Simulation summary

According to rev-vdW-DF2, AlPtTi (No. 194) (-1.2% uniaxial strain along [11-20]) has a DOS near EF (about ±0.2 eV) of 0.703 states/eV per atom. According to HSE, In₂MgP₂ (No. 166) has a DOS near EF (about ±0.2 eV) of 0.031 states/eV per atom. At the r²SCAN+SOC level, Heusler SnPd₂Lu shows a DOS near EF (about ±0.2 eV) of 0.411 states/eV per atom and an average vF of 6.039 10⁵ m/s. At the r²SCAN+SOC level, L12 TiCo3 (Pm-3m) (remark: doubtful) shows a DOS near EF (about ±0.2 eV) of 0.827 states/eV per atom, a maximum atom-resolved spin moment of 1.276 Bohr magnetons and a maximum absolute local orbital moment of 0.059 Bohr magnetons.